Calculated properties

r2SCAN with HSE06 band edges run on YPd3/CdSe(000-1) (remark: this method failed its lab check) finished: n-type Schottky barrier = -0.29 eV, p-type Schottky barrier = 1.70 eV
r2SCAN+rVV10 run on orthorhombic LiC(101) on a monoclinic Sc2Si2O7(110) substrate finished: work of separation = 0.79 J m-2, minimum interfacial distance = 1.83 angstrom, dipole potential step across the interface = -1.10 eV
r2SCAN+rVV10 run on Al(001) bonded to TiO2(001) (anatase structure) finished: equilibrium interfacial distance d0 = 1.62 angstrom
r2SCAN+rVV10 run on hexagonal Mo2GaC(10-10) on an anti-Ruddlesden-Popper Ca4P2O(001) substrate (remark: this method failed a lab check: work of separation) finished: work of separation = 1.02 J m-2
HSE06 hybrid DFT run on tetragonal MgSiAs2(001) grown on cubic AlAs(100), coincidence cell 2 (remark: not checked against measurements) finished: band offset VBM(MgSiAs2) − VBM(AlAs) = 0.27 eV, band offset CBM(MgSiAs2) − CBM(AlAs) = 0.05 eV
r2SCAN+rVV10 run on Ca(111) bonded to Ti-terminated TiB2(0001) (aluminium diboride type) finished: work of separation = 2.25 J m-2, work of adhesion (limited to the metal's work of cohesion) = 1.12 J m-2, contact angle θ = 0 degrees, equilibrium interfacial distance d0 = 2.85 angstrom
r2SCAN meta-GGA run on Y2C/AlGaN2(000-1) finished: energy per unit interface area = -0.11 J m-2
HSE06 with r2SCAN's spin-orbit shift run on Mo0.25W0.75Se2/SnSe2 bilayer finished: computed bandgap of SnSe2 = 1.452 eV, computed bandgap of Mo0.25W0.75Se2 = 1.741 eV